First-principles data

InAl4P5 (space group R3m), -0.5% biaxial strain in the (0001) plane
functional: r2SCAN meta-GGA
calculated bandgap energy: 1.36 eV